According to HSE, BaSrSnS₄ (P2₁/m) has a mean atomic volume of 29 Å³ per atom. According to r2SCAN+SOC, Ir4Ag2Rh (Cmcm) has a DOS near EF (about ±0.4 eV) of 0.990 states/eV per atom.